Crystal, System, Functional, Remark, Result
a shorted capacitor of polar (Pca21) Hf0.5Zr0.5O2 (001) between Re(0001) electrodes, "8 cation planes thick, ordered alloy, hcp Re strained to fit the film, abrupt single-domain model, polarization counted from cubic fluorite", LDA on r2SCAN+rVV10 geometries, the same calculation in r2SCAN+rVV10 missed its lab check; the electrode is strained by up to 5.5%; includes any change in the interface's bonding, Φ_n(P away from electrode) − Φ_n(P toward electrode) -0.51 eV
"shorted BaTiO₃ FeCAP (P4mm phase, (001) orientation) with SrO-terminated SrRuO₃(001) on both sides", "thickness 17 cation planes, terminated by TiO₂, in-plane biaxial strain -0.6%, SrRuO₃ in the cubic perovskite structure strained to match the ferroelectric, abrupt junctions, single-domain state", spin-polarized r2SCAN+rVV10 on geometries relaxed without spin, the same calculation in r2SCAN+rVV10 missed its lab check; sensitive to spin; includes any change in the interface's bonding, Φ_n(P away from electrode) − Φ_n(P toward electrode) 0.87 eV
(111)-oriented polar orthorhombic Hf₀.₅Zr₀.₅O₂ (space group Pca2_1) between short-circuited (0001)-oriented ruthenium electrodes, "6 cation planes thick, ordered alloy, hcp Ru strained to fit the film, abrupt single-domain model, polarization counted from cubic fluorite, with 1/2 O added and 1/2 H added for each outermost cation at its top interface, at the bottom electrode", RPBE on r2SCAN+rVV10 geometries, the same calculation in r2SCAN+rVV10 missed its lab check; includes any change in the interface's bonding, Φ_n(P away from electrode) − Φ_n(P toward electrode) -0.08 eV
(001)-oriented polar orthorhombic ZrO₂ (space group Pca2_1) between short-circuited tungsten-terminated WN(0001) electrodes, "monodomain ferroelectric 8 cation layers thick, NiAs-phase WN strained to be commensurate with it, sharp interfaces, zero of polarization at cubic fluorite", LDA on r2SCAN+rVV10 geometries, the same calculation in r2SCAN+rVV10 missed its lab check; the electrode is strained by up to 6.8%; includes any change in the interface's bonding, Φ_n(P away from electrode) − Φ_n(P toward electrode) 0.03 eV
a shorted capacitor of tetragonal (P4mm) PbTiO3 (001) between Ir-ended IrAl(001) electrodes, "16 cation planes thick, ending in TiO2 below and PbO above, CsCl-type IrAl strained to fit the film, abrupt single-domain model, at the bottom electrode", TASK on r2SCAN+rVV10 geometries, "the same calculation in r2SCAN+rVV10 missed its lab check; the electrode is strained by up to 8.3%; carriers spilled into the film in r2SCAN+rVV10, so barriers and fields reflect a pinned band edge, not the interface; includes any change in the interface's bonding", Φ_n(P away from electrode) − Φ_n(P toward electrode) 1.19 eV
a shorted capacitor of wurtzite Al0.67Sc0.33N (0001) between Pt(111) electrodes, "8 cation planes thick, ordered alloy with zigzag chains of the rarer cation, fcc Pt strained to fit the film, abrupt single-domain model, with 1/3 H added for each outermost cation at its top interface, at the bottom electrode", LDA on r2SCAN+rVV10 geometries, the same calculation in r2SCAN+rVV10 missed its lab check; includes any change in the interface's bonding, Φ_n(P away from electrode) − Φ_n(P toward electrode) -0.27 eV
zero-bias junction of w-Zn₀.₆₇Mg₀.₃₃O(0001) with N-terminated TaN(111) on both sides, "single-domain film of 8 cation layers, zigzag-chain ordering of the minority cation, abrupt interfaces, rocksalt TaN coherently strained to the film", RPBE on r2SCAN+rVV10 geometries, "the same calculation in r2SCAN+rVV10 missed its lab check; an electrode reconstructed; sensitive to the k-mesh; carriers spilled into the film in r2SCAN+rVV10, so barriers and fields reflect a pinned band edge, not the interface; includes any change in the interface's bonding", Φ_n(P away from electrode) − Φ_n(P toward electrode) -0.53 eV
parallel-plate capacitor of wurtzite-type Al₀.₆₇Sc₀.₃₃N(0001) with both Au(111) plates grounded, "sharp-interface monodomain model, 8 cation planes, ordered supercell with zigzag minority-cation chains, Au (fcc, Fm-3m) strained to the film's in-plane cell", LDA on r2SCAN+rVV10 geometries, the same calculation in r2SCAN+rVV10 missed its lab check; an electrode reconstructed; includes any change in the interface's bonding, Φ_n(P away from electrode) − Φ_n(P toward electrode) 0.64 eV
a shorted capacitor of wurtzite Al0.67Sc0.33N (0001) between Nb-ended NbN(111) electrodes, "8 cation planes thick, ordered alloy with zigzag chains of the rarer cation, rock-salt NbN strained to fit the film, abrupt single-domain model", r2SCAN+rVV10, this method missed its lab check; the electrode is strained by up to 5.0%; includes any change in the interface's bonding, "Φ_n(P away from electrode) − Φ_n(P toward electrode) 0.62 eV; electron barrier change ΔΦ_n upon switching, scaled to the thick-film limit (polarization away from the electrode minus toward it) 0.65 eV; effective screening length of the metal–ferroelectric interface 0.027 angstrom"
a shorted capacitor of polar (Pca21) Hf0.5Zr0.5O2 (001) between Mo(110) electrodes, "8 cation planes thick, ordered alloy, bcc Mo strained to fit the film, abrupt single-domain model, polarization counted from cubic fluorite, with Ta in place of all the outermost cations and 1/2 O added for each outermost cation at its top interface, at the bottom electrode", RPBE on r2SCAN+rVV10 geometries, the same calculation in r2SCAN+rVV10 missed its lab check; includes any change in the interface's bonding, Φ_n(P away from electrode) − Φ_n(P toward electrode) 0.15 eV
shorted capacitor of polar (Pca21) Hf0.5Zr0.5O2 (001) on W(110) and under Mo(110), "8 cation planes thick, ordered alloy, bcc W and bcc Mo strained to fit the film, abrupt single-domain model, polarization counted from cubic fluorite, at the top electrode", TASK on r2SCAN+rVV10 geometries, the same calculation in r2SCAN+rVV10 missed its lab check; sensitive to the k-mesh; includes any change in the interface's bonding, Φ_n(P away from electrode) − Φ_n(P toward electrode) 0.26 eV
"shorted metal/AlN/metal structure ((0001)-oriented wurtzite film, Co(0001) electrodes)", "8 cation planes thick, hcp Co strained to fit the film, abrupt single-domain model", LDA on r2SCAN+rVV10 geometries, the same calculation in r2SCAN+rVV10 missed its lab check; an electrode reconstructed; includes any change in the interface's bonding, Φ_n(P away from electrode) − Φ_n(P toward electrode) -0.08 eV